DFT results

* a-In-Zn-O (cation ratio In:Zn = 5:1), Zn atom (bonded to 3 O and 1 H; to 4 O without the defect; 1.85 Å from the defect) at an O vacancy holding one H (charge +1; as H on metal; the missing O was bonded to 1 In and 2 Zn; nearest metals Zn at 1.8 Å, Zn at 1.9 Å, In at 2.0 Å, In at 3.2 Å and In at 3.7 Å): HSE06 on r2SCAN geometries (remark: such values missed their lab check; a learned potential made the glass) quadrupole coupling C_Q of ⁶⁷Zn 31.9 MHz
* amorphous In-Zn oxide (In:Zn = 1:5), Zn atom (bonded to 4 O; 3.95 Å from the defect) at an O vacancy holding one H (charge +1; as H on metal; the missing O was bonded to 4 Zn; nearest metals Zn at 1.9 Å, Zn at 2.0 Å, Zn at 2.1 Å, Zn at 3.1 Å and Zn at 3.1 Å): LAK on r2SCAN geometries (remark: such values missed their lab check; a learned potential made the glass) quadrupole coupling C_Q of ⁶⁷Zn 23.8 MHz
* a-Ga-Zn-O (cation ratio Ga:Zn = 1:2), Zn atom (bonded to 4 O; 2.38 Å from the defect) at interstitial H (charge +1; as a hydroxyl; nearest metals Zn at 2.4 Å, Zn at 2.5 Å, Zn at 2.6 Å, Zn at 3.2 Å and Zn at 3.2 Å): HSE06 on r2SCAN geometries (remark: such values missed their lab check; a learned potential made the glass) quadrupole coupling C_Q of ⁶⁷Zn 21.4 MHz
* low-density amorphous InGaZnO4 (5.24 g/cm³), Zn atom (bonded to 4 O; 3.77 Å from the defect) at interstitial H (charge +1; as a hydroxyl; nearest metals Zn at 2.5 Å, In at 2.7 Å, Zn at 3.0 Å, Zn at 3.1 Å and Ga at 3.4 Å): HSE06 on r2SCAN geometries (remark: such values missed their lab check; a learned potential made the glass; includes a lasting rearrangement of the glass) quadrupole coupling C_Q of ⁶⁷Zn -18.6 MHz
* a-Ga-Zn-O (cation ratio Ga:Zn = 2:1), Zn atom (bonded to 4 O; 3.43 Å from the defect) at an O vacancy holding two H (charge 0; as two H on metals; the missing O was bonded to 2 Ga and 2 Zn; nearest metals Zn at 1.7 Å, Ga at 2.0 Å, Ga at 2.2 Å, Zn at 2.4 Å and Zn at 3.5 Å): DFT (r2SCAN) (remark: such values missed their lab check; a learned potential made the glass) quadrupole coupling C_Q of ⁶⁷Zn 16.4 MHz, field-gradient asymmetry η 0.47
* a-Ga-Zn-O (cation ratio Ga:Zn = 1:1), Zn atom (neighbours O at 1.95, 1.98, 2.06, 2.10 and 2.44 Å; nearest metal Zn at 2.98 Å; 3.72 Å from the defect) at interstitial H (charge +1; as a hydroxyl; nearest metals Ga at 2.4 Å, Ga at 2.5 Å, Ga at 2.6 Å, Zn at 2.9 Å and Zn at 3.1 Å): HSE06 on r2SCAN geometries (remark: such values missed their lab check; a learned potential made the glass; includes a lasting rearrangement of the glass) quadrupole coupling C_Q of ⁶⁷Zn 18.6 MHz, field-gradient asymmetry η 0.61
* In-Ga-Zn oxide (amorphous, 3:2:1 metal atomic ratio), Zn atom (neighbours O at 1.94, 1.97, 2.02 and 2.08 Å; nearest metal In at 3.00 Å; 2.35 Å from the defect) at an O vacancy (charge +2; the missing O was bonded to 1 Ga and 3 Zn; nearest metals Zn at 2.4 Å, Zn at 2.5 Å, Zn at 2.6 Å, Ga at 2.7 Å and In at 3.1 Å): DFT (r2SCAN) (remark: such values missed their lab check; a learned potential made the glass) quadrupole coupling C_Q of ⁶⁷Zn 46.4 MHz, field-gradient asymmetry η 0.17
* a-In-Zn-O (cation ratio In:Zn = 1:1), Zn atom (bonded to 4 O; 2.88 Å from the defect) at an O vacancy (charge +2; the missing O was bonded to 2 In and 2 Zn; nearest metals In at 2.2 Å, Zn at 2.3 Å, Zn at 2.5 Å, In at 2.7 Å and Zn at 2.9 Å): HSE06 on r2SCAN geometries (remark: such values missed their lab check; a learned potential made the glass; includes a lasting rearrangement of the glass) quadrupole coupling C_Q of ⁶⁷Zn 21.3 MHz